When the (10-10) surface of CoNi2Ga6 [P-3m1] (13.8 Å film) is calculated with GAM (remark: doubtful: it includes the strain energy of another functional's geometry), the E$_{surf}$ is 1.17 J/m².
We ran DFT (r2SCAN) on a (100) slab of cristobalite-type GeO$_2$ [P4$_1$2$_1$2] (12.5 Å film) and found that its E$_{surf}$ is 0.59 J/m².
When a (010) slab of Ni$_3$Fe$_2$Mn [Amm2] (5.2 Å film) is calculated with DFT (r2SCAN) (remark: doubtful: it includes the strain energy of another functional's geometry), the E$_{surf}$ is 2.16 J/m².
When a (110) slab of Pd$_4$Mn [I4/m] (12.9 Å film) is calculated with DFT-PBEsol (remark: not the ground state), the E$_{surf}$ is 2.06 J/m².
We ran DFT-PBEsol on a (001) slab of HfAu [P4/nmm] (6.3 Å film) and found that its E$_{surf}$ is 2.79 J/m².
We ran TM on a (11$\bar{2}$0) slab of U$_2$AsN$_2$ [P$\bar{3}$m1] (7.6 Å film) (remark: doubtful: it includes the strain energy of another functional's geometry) and found that its E$_{surf}$ is 1.62 J/m².
We ran PET-MAD-S 1.6+D3(BJ) (machine-learned potential) on a (001) slab of RuP$_3$ [P$\bar{1}$] (10.9 Å film) and found that its E$_{surf}$ is 2.03 J/m².
We ran HISS on a (110) slab of Zn$_2$SrCs$_2$S$_4$ [C2/m] (11.8 Å film) (remark: doubtful: it includes the strain energy of another functional's geometry) and found that its E$_{surf}$ is 0.37 J/m².
When a (010) slab of CrAs$_2$ [Cmc2$_1$] (17.0 Å film) is calculated with MS-B86bl (remark: doubtful: it includes the strain energy of another functional's geometry), the E$_{surf}$ is 0.91 J/m².
We ran PBEsol+SOC on a (110) slab of Al$_5$Cu$_3$NiCo [P4mm] (6.2 Å film) (remark: doubtful: it includes the strain energy of another functional's geometry) and found that its E$_{surf}$ is 1.52 J/m².
We ran r2SCAN+SOC on the (110) surface of Pd3CuIn2 [P4/mmm] (9.2 Å film) (remark: doubtful: it includes the strain energy of another functional's geometry) and found that its E$_{surf}$ is 0.98 J/m².
When a (010) slab of LiNaTe [Pnma] (9.1 Å film) is calculated with GAM, the E$_{surf}$ is 0.31 J/m².
We ran DFT (LDA) on a (010) slab of InTi$_5$ [Amm2] (7.3 Å film) (remark: doubtful: it includes the strain energy of another functional's geometry) and found that its E$_{surf}$ is 1.95 J/m².
When the (100) surface of MgHg2Zn2Se5 [I-4m2] (8.3 Å film) is calculated with PBEsol+D3(BJ) (remark: doubtful: it includes the strain energy of another functional's geometry), the E$_{surf}$ is 0.53 J/m².
When a (100) slab of Sc$_5$GeTe$_5$ [C2/m] (18.1 Å film) is calculated with DFT (LDA) (remark: doubtful: it includes the strain energy of another functional's geometry), the E$_{surf}$ is 1.13 J/m².
When a (001) slab of BeP$_2$ [P2$_1$/c] (10.3 Å film) is calculated with DFT (LDA) (remark: doubtful: it includes the strain energy of another functional's geometry), the E$_{surf}$ is 1.30 J/m².
When a (001) slab of Ga$_2$AuBa [Cmcm] (3.6 Å film) is calculated with hybrid DFT (HSE06) (remark: doubtful: it includes the strain energy of another functional's geometry), the E$_{surf}$ is 0.80 J/m².
We ran r2SCAN+SOC on a (110) slab of ZnRu$_2$V [Fm$\bar{3}$m] (6.3 Å film) (remark: doubtful: it includes the strain energy of another functional's geometry) and found that its E$_{surf}$ is 2.42 J/m².
We ran HISS on a (100) slab of GaCuPt$_2$Sr [I$\bar{4}$m2] (8.3 Å film) (remark: doubtful: it includes the strain energy of another functional's geometry) and found that its E$_{surf}$ is 1.06 J/m².
We ran optB88-vdW on a (100) slab of AlGaCu [P4/nmm] (22.4 Å film) (remark: doubtful: it includes the strain energy of another functional's geometry) and found that its E$_{surf}$ is 1.16 J/m².
When a (110) slab of AuMoZr$_2$ [P4/mmm] (4.8 Å film) is calculated with SCAN+rVV10 (remark: doubtful: it includes the strain energy of another functional's geometry), the E$_{surf}$ is 1.97 J/m².
We ran hybrid DFT (HSE06) on the (11-20) surface of Sr3Bi2 [P-3m1] (11.2 Å film) and found that its E$_{surf}$ is 0.51 J/m².
When a (100) slab of Zn$_2$SnCdTe$_4$ [C2/m] (13.7 Å film) is calculated with DFT-PBEsol, the E$_{surf}$ is 0.30 J/m².
When a (100) slab of Ga$_2$InAs$_3$ [C2] (6.1 Å film) is calculated with DFT-PBEsol, the E$_{surf}$ is 0.67 J/m².
When a (11$\bar{2}$0) slab of NbFrF$_6$ [R$\bar{3}$] (12.2 Å film) is calculated with TM (remark: doubtful: it includes the strain energy of another functional's geometry), the E$_{surf}$ is 0.12 J/m².
When a (11$\bar{2}$0) slab of Sn$_7$Ti$_{10}$ [P$\bar{3}$1m] (8.1 Å film) is calculated with hybrid DFT (HSE06) (remark: doubtful: it includes the strain energy of another functional's geometry), the E$_{surf}$ is 1.69 J/m².
When the (10-10) surface of AuAlS2 [R-3m] (10.2 Å film) is calculated with PET-OMat-S+D3(BJ) (machine-learned potential), the E$_{surf}$ is 1.23 J/m².
When a (010) slab of Ga$_4$Ni$_2$Ca$_3$ [C2/m] (4.3 Å film) is calculated with hybrid DFT (HSE06) (remark: doubtful: it includes the strain energy of another functional's geometry), the E$_{surf}$ is 0.90 J/m².
When a (0001) slab of In$_2$Te$_3$ [R$\bar{3}$c] (10.0 Å film) is calculated with DFT (LDA) (remark: doubtful: it includes the strain energy of another functional's geometry), the E$_{surf}$ is 0.11 J/m².
When the (11-20) surface of CaPdSeO6 [P312] (7.5 Å film) is calculated with hybrid DFT (HSE06), the E$_{surf}$ is 1.37 J/m².
We ran MACE-MPA-0 (machine-learned potential) on the (11-20) surface of PdCu [R-3m] (9.4 Å film) and found that its E$_{surf}$ is 1.54 J/m².
We ran hybrid DFT (HSE06) on the (110) surface of ZnO2 [Pa-3] (5.2 Å film) and found that its E$_{surf}$ is 1.36 J/m².